Simulation summary

DFT (r2SCAN) predicts that the (310) Fe₄Ni surface (I4/m) has a work function Φ of 4.8 eV.
DFT (r2SCAN) gives the (131) CoGe₃Sc surface (Cmmm) (ISPIN = 1) a work function Φ of 4.2 eV.
DFT (r2SCAN) predicts that the (111̄) Fe₁₃Ge₂ surface (C2/m) has a work function Φ of 4.1 eV.
r²SCAN+rVV10 predicts that the (331) surface of TmPd2Sn (Fm-3m) has a work function Φ of 3.5 eV.
DFT (r2SCAN) predicts that the (111) Ag₃F₆Ni surface (P2₁/c) has a work function Φ of 6.3 eV.
DFT (r2SCAN) gives the (0001) hexagonal Co₂Ge surface a work function Φ of 4.3 eV.
DFT (r2SCAN) predicts that the (112̄1) Fe₄GaMn surface (P3̄m1) has a work function Φ of 4.1 eV.
DFT (r2SCAN) gives the (011̄8) C₃OTi₄ surface (R3̄m) a work function Φ of 3.4 eV.
DFT (r2SCAN) predicts that the (011̄2) Fe₆Ge₄Li surface (R3̄m) has a work function Φ of 4.2 eV.
DFT (r2SCAN) predicts that the (111) surface of Au2RhIn (P4/mmm) has a work function Φ of 4.8 eV.
DFT (r2SCAN) gives the (110) AlFe₂Re surface (Fm3̄m) a work function Φ of 4.8 eV.
DFT (r2SCAN) predicts that the (103) CuTi₂ surface (I4/mmm) has a work function Φ of 4.2 eV.
DFT (r2SCAN) predicts that the (101) AlCoSi surface (Pnma) (ISPIN = 1) has a work function Φ of 4.2 eV.
DFT (LDA) gives the (310) A15 IrMo₃ surface a work function Φ of 4.7 eV.
DFT (r2SCAN) predicts that the (112) B₄Co₄HfZr surface (P4/mmm) (ISPIN = 1) has a work function Φ of 4.6 eV.
DFT (r2SCAN) gives the (202̄1) Al₃Nd₂Si surface (P6/mmm) a work function Φ of 3.9 eV.